Computed values

We ran RPBE on r²SCAN geometries on Mg on Ta's site in TaC [Fm-3m] (remark: not checked against measurements) and found that its solution energy of Mg relative to bulk Mg and bulk Ta is 1.32 eV. When Y on Si's site in MoSi2 [I4/mmm] (rich limits set by the pure elements or spontaneous vacancies, ignoring other compounds) is calculated with optB86b-vdW on r²SCAN geometries (remark: not checked against measurements; may not be converged with the cell's size), the defect formation energy of dissolved Y, Mo-rich chemical potentials, bulk Y reference is 2.05 eV and the defect formation energy of dissolved Y, Si-rich chemical potentials, bulk Y reference is 2.74 eV. We ran DD-PBE0 on r²SCAN geometries on an extra Au atom in organosilicate glass (SiCOH) with one methyl group to each Si (charge +1, Fermi level at mid-gap, mean over cells' lowest sites) (remark: not checked against measurements; the glass is a bond-switching model; this method may prefer other sites) and found that its E_sol (ref. free Au atom) is 0.26 eV. We ran PBEsol on r²SCAN geometries on Co_i in amorphous ZrSiO4 (net charge +1, Fermi energy at midgap, cell average over ground-state sites) (remark: not checked against measurements; a learned potential made the glass) and found that its E_sol (ref. bulk Co) is 1.45 eV and its E_sol (ref. free Co atom) is -4.37 eV. We ran PBEsol on rescaled r²SCAN geometries on one B atom captured by the V monovacancy in vanadium aluminum carbide V2AlC [P63/mmc, no. 194] (B adjacent to 3 C, counting the cost of creating the vacancy, α-rhombohedral boron as B source, pure V as sink for the removed atom) (remark: not checked against measurements) and found that its dissolution energy neglecting zero-point vibrations is 3.58 eV. When Li at an interstitial site in titanium silicide TiSi2 [Cmcm, no. 63] is calculated with RPBE on r²SCAN geometries (remark: not checked against measurements), the dissolution energy of Li, referenced to bulk Li is 1.95 eV. We ran RPBE on r²SCAN geometries on Ca on the Al site in Ni2Al3 intermetallic [P-3m1, no. 164] (lowest-energy inequivalent site) (remark: not checked against measurements) and found that its solution energy of Ca relative to bulk Ca and bulk Al is 2.37 eV. When Sn_i in amorphous MoN (relaxed from the largest voids, site-averaged) is calculated with DFT-r2SCAN (remark: not checked against measurements; a learned potential made the glass), the E_sol (ref. bulk Sn) is 1.51 eV. We ran RPBE on r²SCAN geometries on Os at an interstitial site in tungsten silicide WSi2 [I4/mmm, no. 139] (remark: not checked against measurements; may not be converged with the cell's size) and found that its dissolution energy of Os, referenced to bulk Os is 5.90 eV. We ran PBE0-D3(BJ) on r²SCAN+rVV10 geometries on one N2 molecule in TiSi2O6 (amorphous) (most stable site in a single supercell, center 3.01 Å from the nearest unperturbed host atom, shortest guest–host distance d(N–O) = 2.95 Å) (remark: not checked against measurements; a learned potential made the glass) and found that its E(host + dissolved gas) − E(host) − E(free gas) is -0.28 eV. When Zn on Al's site in NbAl3 [I4/mmm] (the lowest of the inequivalent sites) is calculated with DFT-r2SCAN (remark: not checked against measurements), the solution energy of Zn relative to bulk Zn and bulk Al is 0.42 eV. When La on the Sc site in ScAl intermetallic [Pm-3m, no. 221] is calculated with PBEsol on r²SCAN geometries (remark: not checked against measurements; may not be converged with the cell's size), the solution energy of La relative to bulk La and bulk Sc is 0.90 eV.